Computed values

MgH₂ in Pbcn; the Bethe-Salpeter equation (on r2SCAN's bands); binding energy of the lowest singlet exciton by the Bethe-Salpeter equation: 0.460 eV; separation of the lowest singlet from the first that isn't dark: 0.000 meV
Sr(HF₂)F in P4/nmm, gap: G0W0; the Bethe-Salpeter equation (on r2SCAN's bands); binding energy of the lowest singlet exciton by the Bethe-Salpeter equation: 1.602 eV; separation of the lowest singlet from the first that isn't dark: 0.000 meV; height of the lowest singlet exciton above the lowest triplet: 166.2 meV
ordered Sn₀.₅Ge₀.₅F₂ in P2₁; the Bethe-Salpeter equation (on r2SCAN's bands); binding energy of the lowest singlet exciton by the Bethe-Salpeter equation: 0.943 eV; height of the first bright exciton above the lowest singlet: 0.000 meV; separation of the lowest singlet from the first that isn't dark: 0.000 meV; total oscillator strength of the first bright exciton: 5.49 per nm³; best-polarised oscillator strength of the first bright exciton: 16.5 per nm³; height of the lowest singlet exciton above the lowest triplet: 1031.5 meV
K₂LiOCl in P4/mmm; the Bethe-Salpeter equation (on r2SCAN's bands); binding energy of the lowest singlet exciton by the Bethe-Salpeter equation: 0.873 eV; height of the first bright exciton above the lowest singlet: 0.000 meV; separation of the lowest singlet from the first that isn't dark: 0.000 meV; total oscillator strength of the first bright exciton: 1.22 per nm³; best-polarised oscillator strength of the first bright exciton: 1.8 per nm³; height of the lowest singlet exciton above the lowest triplet: 159.7 meV
KMoO₂N in Pbcm; the Bethe-Salpeter equation (on r2SCAN's bands); binding energy of the lowest singlet exciton by the Bethe-Salpeter equation: 0.996 eV; height of the first bright exciton above the lowest singlet: 15 meV; separation of the lowest singlet from the first that isn't dark: 15 meV; total oscillator strength of the first bright exciton: 4.41 per nm³; best-polarised oscillator strength of the first bright exciton: 13.2 per nm³; height of the lowest singlet exciton above the lowest triplet: 200.1 meV
KNH2 in P21/m; the Bethe-Salpeter equation (on r2SCAN's bands); binding energy of the lowest singlet exciton by the Bethe-Salpeter equation: 0.961 eV; height of the first bright exciton above the lowest singlet: 0.000 meV; separation of the lowest singlet from the first that isn't dark: 0.000 meV; total oscillator strength of the first bright exciton: 1.39 per nm³; best-polarised oscillator strength of the first bright exciton: 4.2 per nm³; height of the lowest singlet exciton above the lowest triplet: 253.3 meV
Cs₃BiBr₆ in P4₂/m, gap: HSE06; the Bethe-Salpeter equation (on r2SCAN's bands); binding energy of the lowest singlet exciton by the Bethe-Salpeter equation: 1.107 eV; height of the first bright exciton above the lowest singlet: 0.000 meV; total oscillator strength of the first bright exciton: 0.53 per nm³; best-polarised oscillator strength of the first bright exciton: 1.6 per nm³; height of the lowest singlet exciton above the lowest triplet: 640.8 meV
ZnSe₂O₄ in P2₁/c, gap: G0W0; the Bethe-Salpeter equation (on r2SCAN's bands); binding energy of the lowest singlet exciton by the Bethe-Salpeter equation: 0.436 eV; separation of the lowest singlet from the first that isn't dark: 0.000 meV; height of the lowest singlet exciton above the lowest triplet: 751.0 meV
Th₂O₂NF in R3m; the Bethe-Salpeter equation (on r2SCAN's bands); binding energy of the lowest singlet exciton by the Bethe-Salpeter equation: 0.687 eV; height of the first bright exciton above the lowest singlet: 324 meV; height of the lowest singlet exciton above the lowest triplet: 91.5 meV
Rb2AgScF6 in R-3; the Bethe-Salpeter equation (on r2SCAN's bands); binding energy of the lowest singlet exciton by the Bethe-Salpeter equation: 2.871 eV; separation of the first bright exciton from the lowest singlet: 2270 meV; total oscillator strength of the first bright exciton: 0.16 per nm³; best-polarised oscillator strength of the first bright exciton: 0.2 per nm³; height of the lowest singlet exciton above the lowest triplet: 509.9 meV
KNaSbF7 in P3; the Bethe-Salpeter equation (on r2SCAN's bands); binding energy of the lowest singlet exciton by the Bethe-Salpeter equation: 1.508 eV; height of the first bright exciton above the lowest singlet: 0.000 meV; total oscillator strength of the first bright exciton: 0.25 per nm³
paralaurionite (Pb(OH)Cl); the Bethe-Salpeter equation (on r2SCAN's bands); binding energy of the lowest singlet exciton by the Bethe-Salpeter equation: 0.370 eV
zircon-type LuVO₄, gap: G0W0; the Bethe-Salpeter equation (on r2SCAN's bands); binding energy of the lowest singlet exciton by the Bethe-Salpeter equation: 1.214 eV; height of the lowest singlet exciton above the lowest triplet: 356.8 meV
CsLi₂Cl₃ in I4/mmm; the Bethe-Salpeter equation (on r2SCAN's bands); binding energy of the lowest singlet exciton by the Bethe-Salpeter equation: 0.999 eV; height of the first bright exciton above the lowest singlet: 0.000 meV; separation of the lowest singlet from the first that isn't dark: 0.000 meV; total oscillator strength of the first bright exciton: 12.02 per nm³; best-polarised oscillator strength of the first bright exciton: 18.0 per nm³; height of the lowest singlet exciton above the lowest triplet: 165.3 meV
AgHgNO₃ in P6̄m2; the Bethe-Salpeter equation (on r2SCAN's bands); binding energy of the lowest singlet exciton by the Bethe-Salpeter equation: 0.769 eV; height of the first bright exciton above the lowest singlet: 366 meV; total oscillator strength of the first bright exciton: 8.61 per nm³; best-polarised oscillator strength of the first bright exciton: 12.9 per nm³; height of the lowest singlet exciton above the lowest triplet: 330.2 meV
Cs2S2O5 in P21/m; the Bethe-Salpeter equation (on r2SCAN's bands); binding energy of the lowest singlet exciton by the Bethe-Salpeter equation: 1.801 eV; height of the first bright exciton above the lowest singlet: 59 meV; separation of the lowest singlet from the first that isn't dark: 59 meV; total oscillator strength of the first bright exciton: 1.05 per nm³; best-polarised oscillator strength of the first bright exciton: 3.2 per nm³; height of the lowest singlet exciton above the lowest triplet: 1527.9 meV